Computed values

Cs2Pb2Se3 (C2/c) by r²SCAN+rVV10 => mean Bader basin volume (Cs) 38.6 Å³, mean Bader basin volume (Pb) 29.4 Å³, mean Bader basin volume (Se) 38.8 Å³
Sc5ZrCo4 (P4/mmm) by r2SCAN meta-GGA => mean Bader basin volume (Sc) 11.5 Å³, mean Bader basin volume (Zr) 29.5 Å³, mean Bader basin volume (Co) 21.3 Å³
Y3P2S (Immm) by r2SCAN meta-GGA => mean Bader basin volume (Y) 15.0 Å³, mean Bader basin volume (P) 30.4 Å³, mean Bader basin volume (S) 27.9 Å³
V3Ni4Si4 (Immm) by r2SCAN meta-GGA => mean Bader basin volume (V) 10.5 Å³, mean Bader basin volume (Ni) 12.6 Å³, mean Bader basin volume (Si) 13.6 Å³
Zr2NiAs (P21/m) by r2SCAN meta-GGA => mean Bader basin volume (Zr) 15.0 Å³, mean Bader basin volume (Ni) 18.4 Å³, mean Bader basin volume (As) 22.1 Å³
Ca2IrPt3Si4 (P-4m2) by r2SCAN meta-GGA => mean Bader basin volume (Ca) 12.6 Å³, mean Bader basin volume (Ir) 22.6 Å³, mean Bader basin volume (Pt) 24.8 Å³, mean Bader basin volume (Si) 12.0 Å³
Sr3BO5 (I4/mcm) by r2SCAN meta-GGA => mean Bader basin volume (Sr) 15.8 Å³, mean Bader basin volume (B) 1.2 Å³, mean Bader basin volume (O) 14.0 Å³
Ba4AgBi3O12 (Im-3m) by r2SCAN meta-GGA => mean Bader basin volume (Ag) 14.1 Å³, mean Bader basin volume (Ba) 23.8 Å³, mean Bader basin volume (Bi) 12.6 Å³, mean Bader basin volume (O) 14.1 Å³
ZrIn3 (Pm-3m) by r2SCAN meta-GGA => mean Bader basin volume (Zr) 17.8 Å³, mean Bader basin volume (In) 23.9 Å³
MgPtZn3 (Cmcm) by r2SCAN meta-GGA => mean Bader basin volume (Mg) 7.3 Å³, mean Bader basin volume (Pt) 24.9 Å³, mean Bader basin volume (Zn) 16.2 Å³
Y3RuAl3 (C2/m) by r2SCAN meta-GGA => mean Bader basin volume (Y) 17.9 Å³, mean Bader basin volume (Ru) 33.5 Å³, mean Bader basin volume (Al) 24.1 Å³
MoRu2 (P63/mmc) by r2SCAN meta-GGA => mean Bader basin volume (Mo) 14.9 Å³, mean Bader basin volume (Ru) 14.7 Å³